formula  symmetry  system  functional  calculated band gap [eV]
KHS  Cmcm  -  r2SCANh  4.3
barium calcium indium nitride BaCaIn₂N₂  Imma  -  HSE06  0.0
cubic Cs₂HfBr₆  -  initially I4/m  r2SCANh  4.4
Fe-Ga compound Fe₅Ga  C2/m  +1.6% axial strain in the [010] direction  r2SCAN  0.0
Mg2SnGeAs4  I-4  -  r2SCAN+rVV10+SOC  1.0
MgZn₂SSe₂  I4̄m2  -  PBEsol  1.8
Ti-Pd-Au compound Ti₂PdAu₃  P4mm  constrained to the Zr₂PdAu₃ lattice  HSE06  0.0
Ag-In-Ga compound AgIn₂Ga  Cm  constrained to the AgIn₂Sn lattice  HISS  0.0
Zr-Ag-Ga compound ZrAgGa₂  P4/mmm  pressurized to 3 GPa  rev-vdW-DF2  0.0
magnesium cadmium zinc selenide MgCd₂ZnSe₄  Pmm2  -  r2SCAN  1.7
Pd-Pt-Ag-In compound PdPtAgIn  I4/mmm  -  AM05  0.0
Cs2Li3At5  C2/m  -  r2SCAN  3.5
SiH  R3̄m  -  LDA  1.9
CsRbK₂Cd₄As₄  C2/m  -  vdW-DF-cx  0.0
Mg₄SeTe₃  I4̄2m  -  DD-RSH-CAM+SOC  3.4
Pb₄O₂F₂IBr  Cmm2  -  r2SCAN+rVV10  2.4
B₅N₂P₂As  I4̄m2  pressurized to 5 GPa  HSE06  1.0
scandium niobium phosphide ScNbP₂  R3̄m  -  r2SCAN+SOC  0.0
Ga₄P₃Sb  I4̄2m  -  rev-vdW-DF2  0.8
InGa₃Te₃Se  P3m1  (0001) plane strained biaxially by -0.75%  DSH  1.5
Cs₂SrGe₂Se₂S₂  C2/m  constrained to the Cs₂SrSn₂Se₂S₂ lattice  DD-PBE0  2.0
CsMgAgS2  Cmme  +1.5% biaxial strain in the (010) plane  r2SCAN+D3(BJ)-ATM+SOC  2.8
vanadium hafnium molybdenum carbide VHfMoC₃  P3̄m1  -  LDA  0.0
CdHg₅S₂Te₄  P3m1  -  PBEsol  0.0